Relaxed structures from a DFT study of Y on Al's site at the perfect basal screw dislocation in AlN (P63mc)

They can include metastable forms and reference structures, such as a clean host or a free molecule. Learned potentials proposed many of the starting structures, and made any amorphous part.

The defect in the perfect supercell (Al287N288Y, charge +2), relaxed in r2SCAN:
576
Lattice="16.144 -14.9349 0 16.144 14.9349 0 0 0 12.4276" pbc="T T T"
N 17.939 -12.821 0
Al 14.349 -12.463 0
N 14.351 -10.558 0
N 19.758 -10.514 0
Al 12.555 -9.973 0
Al 17.938 -9.988 0
N 12.555 -8.071 0
N 17.938 -8.073 0
N 23.319 -8.071 0
Al 8.972 -7.487 0
Al 14.346 -7.475 0
Al 19.731 -7.486 0
N 8.974 -5.586 0
N 14.35 -5.577 0
N 19.731 -5.582 0
N 25.111 -5.584 0
Al 7.181 -5.001 0
Al 12.557 -4.993 0
Al 17.938 -4.995 0
Al 23.318 -4.993 0
N 7.184 -3.098 0
N 12.56 -3.093 0
N 17.938 -3.093 0
N 23.315 -3.093 0
N 28.689 -3.097 0
Al 3.668 -2.558 0.001
Al 8.979 -2.509 0
Al 14.353 -2.506 0
Al 19.73 -2.506 0
Al 25.108 -2.507 0
N 3.876 -0.702 0.001
N 8.991 -0.608 0
N 14.355 -0.605 0
N 19.73 -0.604 0
N 25.105 -0.605 0
N 30.494 -0.608 -0.001
Al 7.201 -0.025 0
Al 12.563 -0.018 0
Al 17.938 -0.017 0
Al 23.313 -0.017 0
Al 28.691 -0.021 0
N 7.181 1.881 0
N 12.56 1.884 0
N 17.938 1.885 0
N 23.316 1.884 0
N 28.699 1.882 0
Al 3.618 2.534 0
Al 8.975 2.47 0
Al 14.353 2.472 0
Al 19.73 2.472 0
Al 25.11 2.471 0
N 8.971 4.372 0
N 14.351 4.375 0
N 19.731 4.374 0
N 25.113 4.372 0
Al 7.178 4.963 0
Al 12.556 4.957 0
Al 17.938 4.962 0
Al 23.32 4.958 0
N 12.553 6.857 0
N 17.938 6.865 0
N 23.323 6.857 0
Al 14.346 7.44 0
Al 8.969 7.45 0
Al 19.729 7.456 0
N 14.34 9.336 0
N 19.729 9.366 0
Al 12.55 9.935 0
Al 17.938 9.972 0
N 17.94 11.925 0
Al 14.341 12.417 0
N 17.042 9.365 1.549
N 15.244 -13.051 1.558
Al 17.025 -12.401 1.576
N 11.658 -10.562 1.553
N 17.027 -10.514 1.575
Al 15.234 -9.954 1.558
Al 20.639 -9.954 1.561
N 9.867 -8.074 1.554
N 15.24 -8.058 1.554
N 20.632 -8.058 1.559
Al 11.66 -7.484 1.554
Al 17.041 -7.486 1.552
Al 22.426 -7.479 1.555
N 6.289 -5.594 1.554
N 11.663 -5.583 1.554
N 17.041 -5.582 1.553
N 22.423 -5.579 1.553
Al 9.87 -4.997 1.554
Al 15.248 -4.994 1.554
Al 20.628 -4.994 1.553
Al 26.006 -4.997 1.554
N 4.51 -3.126 1.578
N 9.872 -3.096 1.555
N 15.249 -3.093 1.554
N 20.626 -3.093 1.553
N 26.002 -3.096 1.554
Al 6.3 -2.513 1.562
Al 11.665 -2.506 1.554
Al 17.042 -2.506 1.553
Al 22.419 -2.506 1.553
Al 27.795 -2.51 1.555
N 6.347 -0.612 1.581
N 11.67 -0.605 1.554
N 17.042 -0.604 1.553
N 22.418 -0.604 1.553
N 27.792 -0.607 1.553
Al 4.57 -0.025 1.577
Al 9.878 -0.019 1.556
Al 15.25 -0.017 1.553
Al 20.625 -0.017 1.553
Al 26 -0.018 1.552
Al 31.33 -0.024 1.605
N 4.493 1.883 1.551
N 9.87 1.883 1.555
N 15.249 1.885 1.553
N 20.626 1.885 1.553
N 26.006 1.883 1.553
Al 6.29 2.474 1.556
Al 11.663 2.47 1.554
Al 17.041 2.472 1.553
Al 22.419 2.472 1.553
Al 27.799 2.472 1.553
N 6.284 4.375 1.556
N 11.66 4.371 1.554
N 17.041 4.373 1.552
N 22.421 4.373 1.553
Al 9.867 4.96 1.554
Al 15.249 4.961 1.554
Al 20.628 4.961 1.552
Al 26.009 4.96 1.553
N 9.864 6.861 1.554
N 15.249 6.863 1.554
N 20.629 6.864 1.551
Al 11.658 7.447 1.554
Al 22.427 7.442 1.554
Al 17.042 7.456 1.551
N 11.655 9.348 1.554
Al 15.231 9.919 1.555
Al 20.639 9.918 1.565
N 15.214 11.809 1.558
Al 17.001 12.381 1.618
N 0.758 -0.698 1.782
N 17.935 -13.051 3.107
Al 14.341 -12.46 3.112
N 14.344 -10.559 3.109
N 19.731 -10.558 3.105
Al 12.552 -9.973 3.109
Al 17.94 -9.954 3.118
N 12.556 -8.072 3.108
N 17.941 -8.058 3.112
N 23.32 -8.072 3.108
Al 8.971 -7.488 3.108
Al 14.348 -7.478 3.11
Al 19.734 -7.474 3.111
N 8.975 -5.587 3.108
N 14.351 -5.579 3.109
N 19.732 -5.576 3.108
N 25.11 -5.585 3.107
Al 7.182 -5.002 3.11
Al 12.558 -4.994 3.108
Al 17.937 -4.994 3.107
Al 23.317 -4.994 3.108
N 7.19 -3.103 3.115
N 12.56 -3.093 3.108
N 17.937 -3.092 3.107
N 23.314 -3.093 3.107
N 28.684 -3.102 3.111
Al 3.592 -2.519 3.11
Al 8.981 -2.509 3.111
Al 14.354 -2.506 3.107
Al 19.73 -2.506 3.106
Al 25.107 -2.507 3.107
N 3.587 -0.607 3.098
N 8.995 -0.608 3.116
N 14.355 -0.604 3.107
N 19.73 -0.604 3.106
N 25.105 -0.605 3.106
N 30.436 -0.612 3.14
Al 7.21 -0.015 3.125
Al 12.563 -0.018 3.108
Al 17.938 -0.017 3.106
Al 23.313 -0.017 3.106
Al 28.665 -0.016 3.119
N 7.185 1.886 3.112
N 12.56 1.884 3.108
N 17.938 1.885 3.106
N 23.316 1.884 3.106
N 28.69 1.886 3.109
Al 3.588 2.472 3.105
Al 8.977 2.474 3.109
Al 14.353 2.471 3.107
Al 19.73 2.472 3.106
Al 25.109 2.471 3.106
N 8.973 4.374 3.108
N 14.351 4.373 3.106
N 19.731 4.375 3.106
N 25.112 4.372 3.107
Al 7.18 4.962 3.109
Al 12.556 4.958 3.107
Al 17.937 4.961 3.106
Al 23.319 4.958 3.107
N 12.554 6.858 3.107
N 17.936 6.863 3.105
N 23.321 6.859 3.108
Al 8.969 7.449 3.108
Al 14.347 7.442 3.11
Al 19.734 7.44 3.11
N 14.343 9.34 3.112
N 19.736 9.336 3.113
Al 12.549 9.933 3.109
Al 17.943 9.919 3.118
N 17.95 11.808 3.132
Al 14.33 12.422 3.115
Al 1.775 -0.024 3.173
N 15.244 -13.053 4.661
Al 17.037 -12.458 4.664
N 11.656 -10.561 4.662
N 17.04 -10.558 4.663
Al 15.245 -9.971 4.661
Al 20.63 -9.972 4.661
N 9.866 -8.074 4.661
N 15.247 -8.07 4.661
N 20.629 -8.07 4.661
Al 11.66 -7.485 4.661
Al 17.04 -7.478 4.663
Al 22.422 -7.484 4.661
N 6.282 -5.588 4.661
N 11.663 -5.584 4.661
N 17.041 -5.578 4.662
N 22.42 -5.583 4.66
Al 9.87 -4.998 4.662
Al 15.248 -4.992 4.661
Al 20.628 -4.992 4.661
Al 26.005 -4.998 4.661
N 4.492 -3.098 4.664
N 9.875 -3.097 4.663
N 15.249 -3.092 4.661
N 20.626 -3.092 4.661
N 25.999 -3.097 4.662
Al 6.286 -2.511 4.662
Al 11.667 -2.507 4.662
Al 17.042 -2.505 4.66
Al 22.418 -2.505 4.66
Al 27.791 -2.509 4.663
N 0.886 -0.613 4.704
N 6.287 -0.607 4.662
N 11.671 -0.606 4.663
N 17.043 -0.604 4.66
N 22.416 -0.604 4.659
N 27.777 -0.608 4.668
Al 4.492 -0.021 4.661
Al 9.881 -0.017 4.666
Al 15.251 -0.017 4.66
Al 20.625 -0.017 4.659
Al 25.992 -0.017 4.663
Al 31.378 -0.025 4.668
N 4.487 1.882 4.659
N 9.872 1.884 4.663
N 15.249 1.884 4.66
N 20.626 1.885 4.659
N 26.002 1.884 4.661
Al 6.282 2.473 4.661
Al 11.664 2.472 4.661
Al 17.042 2.471 4.66
Al 22.419 2.471 4.66
Al 27.795 2.473 4.662
N 6.279 4.374 4.661
N 11.661 4.372 4.661
N 17.042 4.372 4.66
N 22.422 4.371 4.66
Al 9.868 4.96 4.661
Al 15.247 4.957 4.661
Al 20.629 4.956 4.661
Al 26.007 4.961 4.661
N 9.865 6.861 4.661
N 15.245 6.856 4.662
N 20.631 6.856 4.662
Al 11.658 7.447 4.661
Al 17.038 7.441 4.662
Al 22.424 7.446 4.661
N 11.654 9.347 4.662
N 17.036 9.338 4.664
Al 15.244 9.932 4.661
Al 20.633 9.934 4.663
N 15.243 11.835 4.661
Al 17.039 12.421 4.671
N 17.941 -13.046 6.214
Al 14.345 -12.465 6.213
N 14.348 -10.562 6.214
N 19.733 -10.56 6.214
Al 12.555 -9.973 6.214
Al 17.938 -9.971 6.214
N 12.557 -8.072 6.214
N 17.938 -8.069 6.214
N 23.318 -8.073 6.214
Al 8.97 -7.487 6.214
Al 14.35 -7.483 6.214
Al 19.732 -7.482 6.214
N 8.972 -5.586 6.214
N 14.352 -5.582 6.214
N 19.731 -5.581 6.214
N 25.108 -5.585 6.214
Al 7.179 -4.999 6.214
Al 12.559 -4.995 6.214
Al 17.938 -4.991 6.214
Al 23.316 -4.996 6.214
N 7.183 -3.097 6.214
N 12.563 -3.095 6.214
N 17.938 -3.091 6.214
N 23.312 -3.095 6.214
N 28.692 -3.098 6.214
Al 3.59 -2.512 6.214
Al 8.976 -2.509 6.214
Al 14.354 -2.505 6.214
Al 19.731 -2.504 6.214
Al 25.103 -2.508 6.214
N 3.593 -0.607 6.214
N 8.977 -0.606 6.214
N 14.358 -0.604 6.214
N 19.73 -0.603 6.214
N 25.096 -0.607 6.213
N 30.474 -0.61 6.213
Al 1.798 -0.013 6.212
Al 7.183 -0.019 6.214
Al 12.567 -0.017 6.214
Al 17.938 -0.017 6.214
Al 23.308 -0.017 6.214
Al 28.684 -0.02 6.213
N 7.178 1.883 6.214
N 12.561 1.884 6.214
N 17.937 1.885 6.214
N 23.313 1.884 6.214
N 28.694 1.883 6.214
Al 3.591 2.473 6.214
Al 8.973 2.472 6.214
Al 14.353 2.47 6.214
Al 19.731 2.47 6.214
Al 25.106 2.473 6.214
N 8.969 4.373 6.214
N 14.351 4.37 6.214
N 19.732 4.37 6.214
N 25.11 4.373 6.214
Al 7.176 4.961 6.214
Al 12.558 4.959 6.214
Al 17.939 4.956 6.214
Al 23.317 4.959 6.214
N 12.555 6.859 6.214
N 17.939 6.856 6.214
N 23.32 6.86 6.214
Al 8.968 7.449 6.214
Al 14.348 7.446 6.214
Al 19.733 7.444 6.214
N 14.345 9.347 6.214
N 19.734 9.345 6.214
Al 12.552 9.935 6.213
Al 17.938 9.928 6.214
N 17.942 11.826 6.214
Al 14.342 12.424 6.213
N 0.886 -0.614 7.72
N 15.244 -13.054 7.767
Al 17.037 -12.458 7.763
N 11.656 -10.561 7.766
N 17.04 -10.558 7.765
Al 15.245 -9.971 7.766
Al 20.63 -9.972 7.767
N 9.866 -8.074 7.767
N 15.247 -8.07 7.767
N 20.629 -8.071 7.766
Al 11.66 -7.485 7.767
Al 17.04 -7.477 7.765
Al 22.422 -7.484 7.767
N 6.282 -5.588 7.766
N 11.663 -5.584 7.767
N 17.041 -5.578 7.766
N 22.42 -5.583 7.767
Al 9.87 -4.998 7.766
Al 15.248 -4.992 7.766
Al 20.628 -4.992 7.766
Al 26.005 -4.998 7.766
N 4.492 -3.098 7.765
N 9.875 -3.097 7.765
N 15.249 -3.091 7.767
N 20.626 -3.092 7.767
N 25.999 -3.097 7.766
Al 6.286 -2.511 7.766
Al 11.667 -2.507 7.766
Al 17.042 -2.505 7.768
Al 22.418 -2.505 7.767
Al 27.791 -2.509 7.764
N 6.286 -0.607 7.766
N 11.671 -0.606 7.765
N 17.043 -0.604 7.768
N 22.416 -0.604 7.768
N 27.777 -0.608 7.758
Al 4.492 -0.021 7.768
Al 9.881 -0.017 7.762
Al 15.251 -0.017 7.768
Al 20.625 -0.017 7.768
Al 25.992 -0.017 7.763
Al 31.377 -0.025 7.757
N 4.486 1.882 7.769
N 9.872 1.884 7.765
N 15.249 1.885 7.768
N 20.626 1.885 7.768
N 26.002 1.884 7.766
Al 6.281 2.473 7.767
Al 11.664 2.472 7.766
Al 17.042 2.471 7.768
Al 22.419 2.471 7.768
Al 27.795 2.474 7.765
N 6.279 4.374 7.767
N 11.661 4.372 7.767
N 17.042 4.372 7.768
N 22.422 4.371 7.767
Al 9.868 4.96 7.766
Al 15.247 4.956 7.767
Al 20.629 4.956 7.767
Al 26.007 4.961 7.767
N 9.865 6.861 7.767
N 15.245 6.856 7.766
N 20.631 6.856 7.766
Al 11.658 7.447 7.767
Al 17.039 7.441 7.766
Al 22.424 7.446 7.767
N 11.654 9.347 7.766
N 17.036 9.338 7.763
Al 15.244 9.932 7.766
Al 20.633 9.934 7.765
N 15.243 11.835 7.766
Al 17.039 12.42 7.756
N 17.934 -13.051 9.321
Al 14.34 -12.461 9.315
N 14.344 -10.559 9.318
N 19.731 -10.558 9.323
Al 12.551 -9.973 9.319
Al 17.94 -9.954 9.31
N 12.556 -8.072 9.32
N 17.941 -8.058 9.316
N 23.32 -8.072 9.32
Al 8.971 -7.488 9.32
Al 14.348 -7.478 9.318
Al 19.734 -7.474 9.317
N 8.975 -5.587 9.32
N 14.351 -5.579 9.319
N 19.732 -5.576 9.319
N 25.11 -5.584 9.32
Al 7.182 -5.002 9.318
Al 12.558 -4.994 9.32
Al 17.937 -4.994 9.321
Al 23.317 -4.994 9.32
N 7.19 -3.103 9.313
N 12.56 -3.094 9.321
N 17.937 -3.092 9.321
N 23.314 -3.093 9.32
N 28.684 -3.102 9.316
Al 3.592 -2.52 9.319
Al 8.981 -2.509 9.317
Al 14.354 -2.506 9.321
Al 19.73 -2.506 9.321
Al 25.107 -2.507 9.32
N 3.586 -0.608 9.33
N 8.995 -0.608 9.312
N 14.355 -0.604 9.321
N 19.73 -0.604 9.321
N 25.105 -0.605 9.321
N 30.434 -0.613 9.284
Al 1.775 -0.024 9.25
Al 7.21 -0.015 9.303
Al 12.563 -0.018 9.32
Al 17.938 -0.017 9.322
Al 23.313 -0.017 9.321
Al 28.664 -0.016 9.307
N 7.184 1.886 9.316
N 12.56 1.884 9.32
N 17.938 1.885 9.322
N 23.316 1.884 9.321
N 28.69 1.886 9.318
Al 3.588 2.472 9.323
Al 8.977 2.474 9.319
Al 14.353 2.471 9.321
Al 19.73 2.472 9.322
Al 25.109 2.471 9.321
N 8.973 4.374 9.32
N 14.351 4.373 9.322
N 19.731 4.375 9.322
N 25.112 4.372 9.321
Al 7.179 4.962 9.319
Al 12.556 4.958 9.321
Al 17.937 4.96 9.322
Al 23.319 4.958 9.32
N 12.554 6.859 9.321
N 17.936 6.863 9.323
N 23.321 6.859 9.32
Al 8.969 7.449 9.32
Al 14.347 7.442 9.318
Al 19.734 7.44 9.318
N 14.343 9.34 9.315
N 19.736 9.335 9.315
Al 12.549 9.933 9.319
Al 17.944 9.918 9.309
N 17.95 11.808 9.295
Al 14.33 12.422 9.312
N 16.895 14.233 10.636
N 6.347 -0.612 10.848
Al 31.326 -0.025 10.82
Al 17 12.376 10.81
N 15.244 -13.052 10.869
Al 17.025 -12.4 10.851
N 11.658 -10.561 10.875
N 17.027 -10.514 10.852
Al 15.234 -9.954 10.87
Al 20.639 -9.954 10.866
N 9.867 -8.074 10.874
N 15.24 -8.058 10.874
N 20.632 -8.059 10.869
Al 11.66 -7.484 10.874
Al 17.041 -7.485 10.875
Al 22.426 -7.479 10.873
N 6.288 -5.594 10.874
N 11.663 -5.583 10.874
N 17.041 -5.582 10.874
N 22.423 -5.579 10.874
Al 9.87 -4.997 10.874
Al 15.248 -4.994 10.874
Al 20.628 -4.994 10.875
Al 26.006 -4.997 10.874
N 4.51 -3.126 10.851
N 9.873 -3.096 10.873
N 15.249 -3.093 10.874
N 20.626 -3.093 10.875
N 26.002 -3.096 10.874
Al 6.3 -2.513 10.866
Al 11.665 -2.506 10.874
Al 17.042 -2.506 10.875
Al 22.419 -2.506 10.874
Al 27.795 -2.51 10.873
N 11.67 -0.605 10.873
N 17.042 -0.604 10.874
N 22.418 -0.604 10.874
N 27.792 -0.607 10.874
Al 4.57 -0.025 10.852
Al 9.878 -0.019 10.872
Al 15.25 -0.017 10.874
Al 20.626 -0.017 10.874
Al 26 -0.018 10.875
N 4.492 1.883 10.877
N 9.87 1.883 10.873
N 15.249 1.885 10.875
N 20.626 1.885 10.875
N 26.006 1.883 10.874
Al 6.29 2.474 10.872
Al 11.663 2.47 10.874
Al 17.041 2.472 10.875
Al 22.419 2.472 10.874
Al 27.799 2.472 10.875
N 6.284 4.375 10.872
N 11.66 4.371 10.874
N 17.041 4.373 10.875
N 22.421 4.373 10.874
Al 9.867 4.96 10.874
Al 15.249 4.961 10.874
Al 20.628 4.961 10.876
Al 26.009 4.96 10.874
N 9.864 6.861 10.874
N 15.249 6.864 10.873
N 20.629 6.864 10.877
Al 11.658 7.447 10.874
Al 22.427 7.443 10.874
Al 17.042 7.455 10.877
N 11.655 9.348 10.874
N 17.042 9.366 10.879
Al 15.231 9.918 10.873
Al 20.639 9.919 10.863
N 15.213 11.809 10.869
Y 1.802 -0.092 12.421
